Relaxed structures from a DFT study of Ce on Sn's site in Zn2SnO4 (P4122)

They can include metastable forms and reference structures, such as a clean host or a free molecule. Learned potentials proposed many of the starting structures, and made any amorphous part.

A periodic cell (CeO64Sn15Zn32, charge +1, net moment 1 μB), relaxed in DD-RSH-CAM with forces of up to 0.11 eV/Å left:
112
Lattice="6.133 6.133 -8.6148 6.133 -6.133 -8.6148 -6.133 6.133 -8.6148" pbc="T T T"
O 6.005 4.583 -23.633
Zn 4.774 6.185 -23.52
O 4.526 3.216 -21.655
Zn 6.128 4.718 -21.513
O 4.55 6.044 -21.53
O 7.708 3.204 -21.441
O 2.919 4.533 -19.488
O 2.865 1.591 -19.427
Sn 7.561 3.075 -19.398
O 6.215 4.56 -19.437
O 6.206 1.581 -19.333
O 9.05 1.609 -19.269
O 2.938 7.725 -19.273
Zn 4.59 4.594 -18.293
O 1.514 2.999 -17.366
O 7.757 0.106 -17.272
O 7.714 2.972 -17.332
O 1.57 6.229 -17.288
O 1.585 9.052 -17.341
O 4.722 -0.049 -17.158
Ce 3.096 1.292 -17.245
Zn 6.167 1.42 -17.213
Sn 9.15 1.532 -17.232
Zn 0.055 1.558 -17.194
O 4.55 6.225 -17.175
Sn 3.061 7.573 -17.226
O 4.643 2.972 -17.101
Zn 1.545 4.609 -16.161
Zn 1.49 10.653 -16.139
O 9.392 1.547 -15.202
O 3.191 7.733 -15.182
O -0.079 1.587 -15.131
O 3.256 1.591 -15.057
O 6.08 1.593 -15.114
Sn -1.444 3.087 -15.06
Sn 4.707 3.083 -15.062
Zn -1.395 6.145 -15.081
Zn 4.733 6.146 -15.074
O -0.101 7.734 -15.132
Sn -1.466 9.214 -15.085
O 3.187 -1.583 -14.989
O 9.359 -1.539 -14.986
Zn 4.823 0.007 -15.004
O 3.206 4.54 -14.982
O -0.092 4.563 -15.03
O 6.052 4.577 -15.006
Zn 7.705 1.545 -13.979
Zn 1.578 1.555 -13.951
Zn 1.54 7.682 -14.008
O 4.516 -2.931 -13.035
O 4.558 -0.104 -12.957
O -1.591 3.199 -13.023
O 4.556 3.225 -13.013
O -1.577 6.039 -12.992
O 4.544 6.052 -12.972
Sn 9.188 -1.451 -12.916
Sn 3.055 -1.448 -12.935
Zn 6.131 -1.41 -12.92
O 1.566 -0.096 -12.868
O 7.716 -0.086 -12.872
Sn -3.065 4.691 -12.916
Zn 0.008 4.745 -12.927
Sn 3.059 4.69 -12.944
Zn 6.13 4.73 -12.945
O 1.579 6.054 -12.874
O 7.697 -2.913 -12.842
O 1.591 3.209 -12.824
O 7.758 3.193 -12.823
Zn 4.594 1.545 -11.862
Zn -1.554 7.688 -11.899
Zn 4.548 7.691 -11.87
Zn -1.545 1.561 -11.813
O 2.918 -1.597 -10.881
O 2.928 4.531 -10.896
O 6.224 4.524 -10.865
O -3.194 4.552 -10.863
Sn 7.556 -3.047 -10.796
O 6.2 -1.566 -10.839
Zn 1.394 -0.002 -10.766
Zn 7.524 0.003 -10.77
Sn 1.459 3.057 -10.779
Sn 7.608 3.059 -10.777
O 0.114 4.55 -10.841
Zn 1.393 6.139 -10.772
O 6.167 -4.544 -10.688
O 0.097 1.582 -10.715
O 2.944 1.598 -10.668
O 6.226 1.589 -10.726
Zn 4.587 4.378 -9.844
Zn 4.573 -1.527 -9.717
Zn -1.493 4.491 -9.721
O 1.57 0.096 -8.667
O 1.603 2.944 -8.726
O -4.739 6.136 -8.683
O 4.512 6.139 -8.712
O 4.543 0.085 -8.564
Zn -0.006 1.399 -8.612
Sn 3.055 1.443 -8.617
Zn 6.13 1.389 -8.622
O 4.55 -3.233 -8.511
O -1.59 2.906 -8.512
O 4.538 2.918 -8.522
Zn 1.533 -1.511 -7.523
Zn 1.543 4.587 -7.537
O 3.193 1.611 -6.573
O -0.1 1.587 -6.512
Sn -1.462 3.073 -6.467
O 3.199 -1.609 -6.358
O -0.076 4.537 -6.392
Zn 1.534 1.552 -5.393
O 1.567 -0.096 -4.277
Zn 1.303 0.009 -2.217

A periodic cell (CeO64Sn15Zn32, charge +1, net moment 1 μB), relaxed in HSE06 with forces of up to 0.12 eV/Å left:
112
Lattice="6.133 6.133 -8.6148 6.133 -6.133 -8.6148 -6.133 6.133 -8.6148" pbc="T T T"
O 6.029 4.572 -23.625
Zn 4.76 6.162 -23.604
O 4.535 3.213 -21.638
O 4.554 6.066 -21.566
O 7.706 3.204 -21.452
Zn 6.123 4.731 -21.523
O 2.923 4.533 -19.474
O 2.866 1.579 -19.426
Sn 7.555 3.073 -19.398
O 6.2 4.565 -19.44
O 6.194 1.57 -19.321
O 9.056 1.6 -19.278
O 2.935 7.718 -19.287
Zn 4.588 4.587 -18.298
O 7.776 0.08 -17.272
O 1.469 2.957 -17.348
O 7.714 2.961 -17.322
O 1.564 6.202 -17.29
O 1.58 9.046 -17.33
O 10.713 0.058 -17.213
Ce 3.088 1.275 -17.241
Zn 6.167 1.406 -17.213
Zn 0.008 1.505 -17.227
Sn 9.176 1.516 -17.229
O 4.559 6.203 -17.177
Sn 3.062 7.558 -17.229
O 4.627 2.964 -17.118
Zn 1.543 4.595 -16.156
Zn 1.497 10.635 -16.13
O 9.37 1.572 -15.181
O 3.192 7.723 -15.173
O -0.063 1.58 -15.147
O 3.249 1.579 -15.051
O 6.092 1.582 -15.127
Sn -1.434 3.084 -15.054
Sn 4.712 3.081 -15.066
Zn -1.384 6.143 -15.08
Zn 4.745 6.143 -15.079
O -0.082 7.719 -15.133
Sn -1.457 9.206 -15.082
O 3.187 -1.571 -15.004
O 9.344 -1.552 -14.993
Zn 4.822 0.005 -15.011
O 3.199 4.538 -14.993
O -0.074 4.569 -15.024
O 6.067 4.578 -15.015
Zn 1.567 1.559 -13.958
Zn 7.71 1.557 -13.982
Zn 1.547 7.686 -14.008
O 4.523 -2.929 -13.029
O 4.565 -0.084 -12.956
O -1.58 3.202 -13.006
O 4.565 3.219 -13.009
O -1.567 6.058 -12.986
O 4.557 6.068 -12.98
O 7.693 -2.916 -12.854
Sn 3.056 -1.435 -12.936
Zn 6.129 -1.396 -12.922
Sn 9.19 -1.438 -12.919
O 1.558 -0.078 -12.868
O 7.707 -0.068 -12.871
Sn -3.062 4.699 -12.917
Sn 3.07 4.698 -12.934
Zn 6.129 4.736 -12.945
Zn 0.01 4.754 -12.924
O 1.578 6.068 -12.873
O 1.592 3.211 -12.83
O 7.744 3.2 -12.829
Zn 4.587 1.56 -11.854
Zn -1.554 7.694 -11.888
Zn 4.536 7.696 -11.878
Zn -1.55 1.56 -11.825
O 2.919 -1.591 -10.87
O 6.2 4.538 -10.859
O 2.942 4.553 -10.872
Sn 7.55 -3.051 -10.804
O 6.189 -1.563 -10.839
Zn 1.382 0.002 -10.768
Zn 7.512 0.005 -10.774
Sn 1.459 3.064 -10.772
Sn 7.589 3.063 -10.773
O -3.196 4.565 -10.849
O 0.103 4.56 -10.839
Zn 1.393 6.138 -10.774
O 6.154 -4.552 -10.702
O 0.082 1.58 -10.718
O 2.94 1.588 -10.68
O 6.211 1.578 -10.723
Zn 4.593 4.498 -9.762
Zn 4.569 -1.526 -9.716
Zn -1.503 4.484 -9.728
O 1.57 0.082 -8.67
O 1.592 2.942 -8.712
O -4.77 6.106 -8.693
O 4.553 0.075 -8.564
Zn -0.004 1.388 -8.616
Sn 3.062 1.446 -8.619
Zn 6.128 1.384 -8.624
O 4.559 -3.212 -8.522
O -1.585 2.903 -8.527
O 4.545 2.939 -8.528
O -1.408 6.068 -8.544
Zn 1.546 -1.521 -7.528
Zn 1.547 4.572 -7.533
O 3.194 1.597 -6.56
O -0.083 1.579 -6.516
Sn -1.453 3.072 -6.472
O 3.201 -1.597 -6.369
O -0.062 4.544 -6.394
Zn 1.541 1.556 -5.397
O 1.562 -0.081 -4.28
Zn 1.299 0.005 -2.221

A periodic cell (CeO64Sn15Zn32, charge +1, net moment 1 μB), relaxed in DD-RSH-CAM with forces of up to 0.25 eV/Å left:
112
Lattice="6.133 6.133 -8.6148 6.133 -6.133 -8.6148 -6.133 6.133 -8.6148" pbc="T T T"
Zn 4.742 6.138 -23.687
O 4.541 3.209 -21.632
O 4.554 6.052 -21.585
Sn 3.071 4.69 -21.519
Zn 6.126 4.745 -21.533
O 7.723 3.198 -21.437
O 2.929 4.539 -19.478
O 2.875 1.595 -19.401
Sn 7.578 3.083 -19.4
O 6.225 4.562 -19.429
O 9.007 1.542 -19.258
O 6.213 1.588 -19.328
O 2.942 7.731 -19.278
Zn 4.59 4.609 -18.296
O 1.49 2.974 -17.362
Zn 6.073 1.561 -17.267
O 7.717 2.896 -17.333
O 1.585 6.223 -17.284
O 1.59 9.039 -17.33
O 4.743 0.002 -17.161
O 10.641 0.107 -17.187
Ce 3.039 1.285 -17.204
Sn 9.25 1.533 -17.232
O 4.564 6.23 -17.171
Zn 0.008 7.532 -17.234
Sn 3.07 7.575 -17.236
O 7.755 0.007 -17.128
O 4.615 2.998 -17.095
Zn 1.545 4.593 -16.166
Zn 1.495 10.626 -16.124
O 6.102 1.587 -15.159
O 9.348 1.609 -15.194
O 3.195 7.725 -15.186
O -0.076 1.583 -15.129
Sn -1.426 3.077 -15.055
Zn -1.393 6.13 -15.076
Zn 4.743 6.136 -15.073
O -0.099 7.717 -15.13
Sn -1.462 9.196 -15.065
O 3.193 -1.582 -14.979
Zn 4.829 0.012 -15.013
O 3.266 1.592 -15.032
Sn 4.713 3.08 -15.048
O 3.215 4.532 -14.969
O -0.08 4.561 -15.023
O 6.065 4.567 -15.005
O -0.112 10.682 -15.003
O 9.337 -1.598 -14.95
Zn 7.716 1.559 -13.974
Zn 1.545 7.693 -14.031
Zn 1.552 1.555 -13.948
O 4.509 -2.94 -13.024
O 4.566 -0.098 -12.952
O -1.576 3.205 -13.015
O 4.566 3.223 -13.003
O -1.566 6.037 -12.975
O 4.549 6.048 -12.971
Sn 3.065 -1.444 -12.925
Zn 6.137 -1.404 -12.898
O 1.576 -0.092 -12.853
O 7.722 -0.081 -12.873
Sn -3.055 4.684 -12.91
Zn 0.006 4.716 -12.946
Sn 3.076 4.682 -12.924
Zn 6.135 4.723 -12.925
O 1.582 6.043 -12.93
O 7.712 -2.909 -12.834
O 1.604 3.214 -12.804
O 7.75 3.202 -12.808
Zn -1.578 7.688 -11.891
Zn 4.562 7.68 -11.866
Zn -1.54 1.549 -11.837
Zn 4.6 1.554 -11.84
O 2.933 -1.61 -10.868
O -3.186 4.551 -10.857
O 2.909 4.598 -10.852
Zn 1.356 6.187 -10.942
Sn 7.553 -3.045 -10.789
O 6.211 -1.554 -10.836
Zn 1.395 0.013 -10.764
Zn 7.533 0.012 -10.771
Sn 1.47 3.082 -10.758
Sn 7.596 3.073 -10.76
O 6.209 4.537 -10.838
O 0.128 4.583 -10.824
O 6.187 -4.54 -10.73
O 0.102 1.602 -10.713
O 2.941 1.61 -10.662
O 6.233 1.587 -10.718
Zn 4.598 -1.515 -9.703
Zn -1.492 4.518 -9.704
Zn 4.594 4.585 -9.689
O 1.59 0.084 -8.666
O 1.592 2.922 -8.709
O -4.72 6.086 -8.687
Zn 6.1 -4.715 -8.633
O 4.56 0.098 -8.562
Zn 0.005 1.391 -8.608
Sn 3.073 1.449 -8.616
O 4.551 -3.164 -8.506
O -1.586 2.917 -8.503
O 4.531 2.941 -8.501
Zn 1.557 -1.528 -7.514
Zn 1.547 4.38 -7.386
O 3.192 1.597 -6.564
O -0.093 1.59 -6.504
Sn -1.474 3.061 -6.454
O 3.213 -1.597 -6.351
O -0.09 4.527 -6.364
Zn 1.54 1.545 -5.37
O 1.576 -0.103 -4.272
Zn 1.31 0.006 -2.224
